DFT results

## gaseous GaMe2(OAc), name: (acetato)dimethylgallium
ωB97M-V//ωB97X-D3(BJ) results
remark: the ion is at best metastable
r.m.s. radius of the captured electron's orbital in the anion after structural rearrangement: 2.1 angstrom

## gaseous Ru(allyl)I(CO)3, name: (allyl)tricarbonyliodoruthenium
ωB97M-V//ωB97X-D3(BJ) results
r.m.s. radius of the captured electron's orbital in the anion after structural rearrangement: 2.1 angstrom

## gaseous Ru(allyl)Cl(CO)3, name: (allyl)tricarbonylchlororuthenium
ωB97M-V//ωB97X-D3(BJ) results
r.m.s. radius of the captured electron's orbital in the anion after structural rearrangement: 2.0 angstrom

## gaseous InMe2(dmae), name: (2-dimethylaminoethoxo)dimethylindium
ωB97M-V//ωB97X-D3(BJ) results
remark: the ion is at best metastable
r.m.s. radius of the captured electron's orbital in the anion after structural rearrangement: 2.2 angstrom